Calculated properties

r²SCAN gives a dilute Bi dopant in monoclinic N4ScZr5 in C2/m a heat of solution of Bi on Zr's site of 2.63 eV, a heat of solution of Bi on Zr's site at saturation of 3.49 eV and a change of volume by one atom of Bi on Zr's site of 6.3 Å³.